DFT results

1. MgMo4Ir5 (#123), (110) facet, 5.9 Å slab: HSE03 calculated E_g 0.00 eV